We ran transition-state theory on rev-vdW-DF2//r²SCAN+rVV10 (no better than guessing on published processes) on the initial uptake of tricarbonyl(1,3-cyclohexadiene)ruthenium after the inhibitor acetylacetone (enol) (100 Pa; a layer with a one-molecule gap in each cell wherever it stays) on bare Ru(0001) vs. a-SiO2 (4.1 OH/nm²) (precursor at 10 Pa) (remark: this method missed its lab check on sticking probabilities; first steps on ideal surfaces, not a film's selectivity; one patch of a glass that a learned potential made; the limits are for a further step that takes 1 s or no time; the slab has a lower form; this approach missed its lab check on selectivity; uptake on Ru(0001) may be too high; uptake on SiO2 may be too low) and found that its log10 uptake-rate ratio, Ru(0001) over SiO2, at 150 °C (lower bound) is 5.1, its log10 uptake-rate ratio, Ru(0001) over SiO2, at 250 °C (lower bound) is 5.2, its log10 uptake-rate ratio, Ru(0001) over SiO2, at 350 °C (lower bound) is 5.3, its upper bound on log10 of the uptake-rate ratio, Ru(0001) to SiO2, at 150 °C is 14.5, its upper bound on log10 of the uptake-rate ratio, Ru(0001) to SiO2, at 250 °C is 14.6 and its upper bound on log10 of the uptake-rate ratio, Ru(0001) to SiO2, at 350 °C is 12.9.